{"compound": "BiBrCdO2", "space_group": "Pnma", "method": "HSE06+D3", "heat of formation [eV/atom]": -1.1}
{"compound": "ClI5Zn2", "space_group": "Pmma", "method": "r2SCANh", "εs": 6}